Computed values

| formula | space group | system | method | DD-RSH-CAM ionization potential of the most stable surface [eV] | EA (DD-RSH-CAM) [eV] |
|---|---|---|---|---|---|
| Mg11(CN2)9(OH)2Cl2 | P-3m1 | (0001) surface | DD-RSH-CAM, as a correction to r2SCAN+rVV10 | 4.20 | -0.08 |
| CsKLi4Se2S(001) surface | P4/nmm, No. 129 | - | DD-RSH-CAM, as a correction to r2SCAN | 2.61 | -1.84 |
| BaAlGeN3(010) surface | Cc, No. 9 | - | DD-RSH-CAM, as a correction to r2SCAN | 5.09 | 0.44 |